Calculated properties

* W adatom (single) on W(110), top layer W_3Mn in composition: PBEsol (remark: the added element's arrangement is assumed) adatom–W bond length (shortest) at the lowest-barrier diffusion transition state 2.37 Å, saddle-point height over the outermost atom of the clean surface, lowest-energy hopping path 1.86 Å, q_Bader(TS), lowest-barrier hop -0.15 e, magnitude of the adatom's Hirshfeld spin moment at the transition state of the lowest-barrier hop 0.04 μ_B